Computed values

When a neutral Al-on-Hf antisite in Hf2GaAl3 in R-3m (24-atom cell, from the pure elements) is calculated with GGA-PBEsol, the E_f is 1.77 eV.
When the (11-20) surface of magnesium sulfide (MgS2) in R-3m, rhombohedral (7.9 Å film) is calculated with r2SCAN+D4, the calculated band gap Eg is 1.57 eV.